compound, symmetry, case, method, remark, result
a-InZnO (In:Zn = 1:3), -, "O vacancy (charge +1; the missing O was bonded to 1 In and 3 Zn; nearest metals In at 1.9 Å, Zn at 2.0 Å, Zn at 2.1 Å, Zn at 2.3 Å and Zn at 3.4 Å)", HSE06 hybrid DFT, not checked against measurements; a learned potential made the glass; it may ionize in a larger cell, energy relative to the average of the two neighboring charge states (positive if this form is never stable) 0.51 eV
"hydroxylated monoclinic ZrO2(-111), with 4.5 bridging OH per nm²", -, "tricarbonyl(trimethylenemethane)ruthenium adsorbed on a full inhibitor layer of butylphosphonic acid (bound by BuPO3H2 + OH* → PC4H10O3* + H2O; 4.5 per nm²), less one molecule per cell,, 1.33 nm² cell, gas at 10 Pa", transition-state theory on ωB97M-V//r²SCAN+rVV10, not checked against measurements; the reference layer relaxed to a lower form; with estimated vibrations, "log10 of the equilibrium fractional coverage by the intact molecule at 250 °C, ignoring reactions -8.1"
tetragonal ordered Ge0.25Si0.75, #115, "N_{i}, ordered phase of the alloy", DD-RSH-CAM, a lower state may be missing; a charge may not be stable; this method missed its lab check, (+1/0) level relative to the valence band maximum 0.09 eV; (+1/0) level's depth below the conduction band minimum 0.81 eV; (0/-1) level relative to the valence band maximum 0.79 eV; (0/-1) level's depth below the conduction band minimum 0.10 eV
"methylated a-SiO2 representing SiOCH, with surface densities of 2.8 nm⁻² for Si-CH3 and 1.4 nm⁻² for OH", -, "reaction O-H* + MoCl5 → O-MoCl4* + HCl at a full inhibitor layer of bis(dimethylamino)dimethylsilane (bound by SiMe2(NMe2)2 + H* → SiC4H12N* + C2H7N; 0.7 per nm²), A = 1.45 nm², P = 10 Pa", transition-state theory on r²SCAN+rVV10, "not checked against measurements; its electronic state is in doubt; one patch of a glass that a learned potential made; the adsorbed precursor is ionized, so this holds only at about one per cell; the slab may have a lower form; with estimated vibrations", "Arrhenius activation energy of the surface reaction starting from the adsorbed state at 400 °C 2.26 eV; log₁₀ of the Arrhenius prefactor for the surface reaction starting from the adsorbed state, in s⁻¹, at 400 °C 11.8; log10(k/s⁻¹) from the adsorbed state at 400 °C -5.1"
hexagonal Co, #194, "H atoms randomly occupying interstitial sites, concentration of 3.1 per 100 lattice sites, magnetic moments initialized parallel, no lattice vibrations, isotropic average, spin-up and spin-down channels conducting in parallel", r²SCAN + Kubo-Greenwood on PBEsol geometries, "not checked against measurements; the extrapolation to zero broadening is over 20% unsure; may be somewhat high, as the method gives the perfect crystal a resistivity too; spin mixing could raise it; functionals differ widely on it; this functional tends to overestimate metals' moments", ρ_0 5.4 uOhm cm; ρ_res/c (c = defect concentration) 1.7 μΩ cm per % of sites
extra Zn atom in densified amorphous SiO2, -, "energetically preferred site of each cell, arithmetic mean over cells", PBEsol on r²SCAN geometries, not checked against measurements; the glass is a bond-switching model, (+2/0) level relative to the valence band maximum 2.41 eV
a-InGaZnO4 at a low density of 4.75 g/cm³, -, "O atom (bonded to 1 Ga and 2 Zn; 3.65 Å from the defect) at interstitial H (charge -1; as a hydroxyl; nearest metals Ga at 2.6 Å, In at 2.9 Å, In at 3.0 Å, Ga at 3.8 Å and Zn at 3.8 Å)", HSE06 on r²SCAN geometries, "such values missed their lab check; a learned potential made the glass; metals trap two of the electrons, and in HSE06 such forms are almost never as stable as charge +1", ¹⁷O quadrupole coupling constant (C_Q) 4.77 MHz
amorphous phase of Si4O5N2, -, "reaction Si-N + HF → Si-F + H-N of one molecule with one Si-N bond, for one 1.62 Å Si–N bond chosen for its low-energy transition state, attacked Si coordinated by 4 N, leaving N by 2 Si, Si–N–Si angle 142°", rev-vdW-DF2 on r²SCAN+rVV10 geometries, "barely checked against measurements; a learned potential made the glass; probably about 0.2 eV too low, to judge by coupled cluster on molecules; the attacked bond doesn't fully break", ΔE‡ (relative to the separated gas molecule and glass) -0.24 eV; reaction barrier measured from the molecule's most stable state beside the bond 0.24 eV
cubic MgO, #225, "Ba_{Mg}, charge state q = 0", r²SCAN + T-matrix and Boltzmann transport, this method missed its lab check, defect concentration for a 10% reduction in lattice thermal conductivity at room temperature 1.3e+19 per cm³; defect concentration for a 50% reduction in lattice thermal conductivity at room temperature 2e+20 per cm³
"Hf(OiPr)4 adsorbed on TiN(111), with a full layer of O in the places of the next N, and H on one O in three", -, molecularly adsorbed at 0.62 per nm², vdW-DF2, "not checked against measurements; an idealized termination; counts from the monomer, though the vapour can be largely dimers", adsorption energy E_ads (negative = exothermic) -2.08 eV
the gas-phase ion-pair formation e⁻ + SiH3(dmae) → SiH2(dmae)⁺ + H⁻ + e⁻, -, dmae: 2-dimethylaminoethoxo, ωB97M-V//ωB97X-D3(BJ), not checked against measurements, reaction threshold energy from thermochemistry at 0 K 7.43 eV
pristine anatase TiO2(101), -, "ordered monolayer of the phosphonic acid C2H7O3P (R-PO(OH)2 → RPO3H* + H*, R = ethyl, H* on a surface anion), areal density 2.58 nm⁻², 1-molecule supercell", rev-vdW-DF2, this kind of calculation missed its lab check; such changes were mostly too negative, "ΔΦ (vacuum level shift, no band bending) -1.60 eV"